NaZnAlF6 [P-31c]; HSE06; calculated band gap: 8.22 eV
Am1 Bi2 Cd1 [I4/mmm, tetragonal]; r²SCAN+rVV10; average Bader volume of Am: 24.1 Å3; average Bader volume of Cd: 23.0 Å3; average Bader volume of Bi: 33.2 Å3